Simulation summary

Tl3AsSe3 in R3m by LDA (remark: doubtful: it includes the strain energy of another functional's geometry) → heat of formation -0.20 eV/atom
ordered Sn$_{0.5}$Ge$_{0.5}$Se in P2$_1$/m by SCAN (remark: doubtful: it includes the strain energy of another functional's geometry) → heat of formation -0.28 eV/atom
Cu2DyInNi3 in R-3m by PBE → heat of formation -0.29 eV/atom
In$_7$PAs$_5$Sb in R3m by PBEsol+D3(BJ) (remark: doubtful: it includes the strain energy of another functional's geometry) → heat of formation -0.09 eV/atom
Nb$_3$Ru$_2$Al$_7$ in Fmmm by r2SCAN+rVV10 (remark: doubtful: it includes the strain energy of another functional's geometry) → heat of formation -0.29 eV/atom
SnGe$_2$SiO$_8$ in Imm2 by PW91 (remark: doubtful: it includes the strain energy of another functional's geometry) → heat of formation -1.74 eV/atom
CrVO$_4$ (chromium(III) vanadate) in Imma by rSCAN (remark: doubtful: it includes the strain energy of another functional's geometry) → heat of formation -2.43 eV/atom
Bi$_3$InGa$_2$N$_6$ in P3m1 by r2SCAN → heat of formation 0.32 eV/atom